First-principles data

a-SiO2 functionalized with OH at 4.1 groups/nm², surface O atom (bonded to H and Si, and to In of the adsorbate; donating an H bond to O; 1.3 Å below the adsorbate-free surface's top heavy atom) beside intact adsorbed InMe3, coverage 0.69 × 10¹⁴ cm⁻² / HSE06 ΔSCF on r²SCAN+rVV10 geometries (remark: its lab check passed, but had no case like this; one small patch, and a learned potential made the glass; the surface is metastable, as it has a lower form) / O 1s BE (vs. E_vac of the adsorbate-free surface, one-point calibration to experiment): 538.79 eV / O 1s binding energy shift relative to the substrate peak: 0.62 eV